CdSe(110) [F-43m] covered by NbAs(101) [I41md]
functional: r2SCAN+rVV10
remark: this method failed a lab check: work of separation
work of separation: 1.54 J m⁻²